Computed values

K3BaCu7S6 in C2/m; DFT-r2SCAN; formation energy from the elements: -0.87 eV per atom
NaCoSi in P4/nmm; DFT-r2SCAN; total magnetic moment per atom: 0.00 μ_B/atom
chromic fluoride in I4_132; r²SCAN+U; ρ_calc: 2.47 g/cm^3; ΔE vs. competing phases: 103 meV atom⁻¹ [expt.: CrF3 (R-3c): density 3.8 g/cm³ (288 to 298 K)]
Pb8BeMn8O11(BO3)7 in P1; r²SCAN+U; formation energy from the elements: -2.11 eV per atom